## bare Mo(110), bis(ethylcyclopentadienyl)ruthenium adsorbed on a full inhibitor layer of 3-hexyne (bound by hexyne → C6H9* + ½ H2; 3.3 per nm²), 1.54 nm² cell
r2SCAN+rVV10 results
remark: not checked against measurements
molecular adsorption energy (negative if bound): -0.81 eV

## bare W(110), tricarbonyl(trimethylenemethane)ruthenium adsorbed on a full inhibitor layer of butanal (bound by butanal → C4H7O* + ½ H2; 4.0 per nm²), less one molecule per cell,, 1.48 nm² cell
optB88-vdW//r2SCAN+rVV10 results
remark: not checked against measurements; it binds more strongly between the inhibitors
molecular adsorption energy (negative if bound): -1.01 eV

## hydroxylated m-ZrO2(-111) with 4.5 bridging OH/nm², HfCl4 adsorbed on a full inhibitor layer of (dimethylamino)trimethylsilane (bound by SiMe3(NMe2) + H* → SiC3H9* + C2H7N; 3.0 per nm²), less one molecule per cell,, simulation cell cross-section 1.33 nm²
HSE06-D3(BJ)//r2SCAN+rVV10 results
remark: not checked against measurements; includes a rearrangement of the surface
molecular adsorption energy (negative if bound): -2.56 eV

## amorphous SiO2 with 4.1 OH per nm², Hf(NO3)4 adsorbed on a full inhibitor layer of bis(dimethylamino)dimethylsilane (bound by SiMe2(NMe2)2 + H* → SiC4H12N* + C2H7N; 2.1 per nm²), 1.45 nm² cell
HSE06-D3(BJ)//r2SCAN+rVV10 results
remark: not checked against measurements; one patch of a glass that a learned potential made; the slab has a lower form
molecular adsorption energy (negative if bound): -0.52 eV

## clean Ru(0001) surface, tetrakis(tert-butoxo)hafnium adsorbed on a full inhibitor layer of butylphosphonic acid (bound by BuPO3H2 → PC4H10O3* + ½ H2; 5.7 per nm²), less one molecule per cell,, simulation cell cross-section 1.57 nm²
r2SCAN+rVV10 results
remark: not checked against measurements; the reference layer relaxed to a lower form
molecular adsorption energy (negative if bound): -0.88 eV

## a-Si3N4 with 4.3 NH2/nm² and 4.3 NH/nm², dichlorobis(cyclopentadienyl)hafnium adsorbed on a full inhibitor layer of acetic acid (bound by AcOH + NH2* → C2H3O2* + NH3; 4.3 per nm²), simulation cell cross-section 1.16 nm²
rev-vdW-DF2//r2SCAN+rVV10 results
remark: not checked against measurements; one patch of a glass that a learned potential made; the slab has a lower form
molecular adsorption energy (negative if bound): -0.78 eV

## a-HfO2 with a surface OH coverage of 6.7 per nm², iodoethane adsorbed, simulation cell cross-section 1.19 nm²
optB88-vdW//r2SCAN+rVV10 results
remark: not checked against measurements; one patch of a glass that a learned potential made
molecular adsorption energy (negative if bound): -0.89 eV

## clean Cu(111) surface, bis(ethylcyclopentadienyl)ruthenium adsorbed on a full inhibitor layer of butanethiol (bound by BuSH → C4H9S* + ½ H2; 6.1 per nm²), less one molecule per cell,, simulation cell cross-section 1.48 nm²
r2SCAN+rVV10 results
remark: not checked against measurements
molecular adsorption energy (negative if bound): -0.77 eV

## Cu2O(100) with 5.6 bridging OH per nm² (a model of copper's native oxide), WCl5 adsorbed, 1.43 nm² cell
rev-vdW-DF2//r2SCAN+rVV10 results
remark: not checked against measurements; a lower, reacted state exists; an electron probably moves on adsorption; includes a rearrangement of the surface
molecular adsorption energy (negative if bound): -1.54 eV

## OH-covered wurtzite CoO(0001) (5.7 bridging OH/nm²) as a model for the native oxide on Co, bis(cyclopentadienyl)ruthenium adsorbed, simulation cell cross-section 1.40 nm²
r2SCAN+rVV10 results
remark: not checked against measurements
molecular adsorption energy (negative if bound): -0.76 eV

## clean TiN(100) surface, bis(cyclopentadienyl)ruthenium adsorbed on a full inhibitor layer of aniline (bound by aniline → C6H6N* + ½ H2; 4.5 per nm²), less one molecule per cell,, simulation cell cross-section 1.78 nm²
rev-vdW-DF2//r2SCAN+rVV10 results
remark: not checked against measurements
molecular adsorption energy (negative if bound): -1.14 eV

## amorphous TiO2 with 4.1 OH per nm², acetic acid adsorbed, 1.46 nm² cell
ωB97M-V//r2SCAN+rVV10 results
remark: not checked against measurements; one patch of a glass that a learned potential made
molecular adsorption energy (negative if bound): -1.28 eV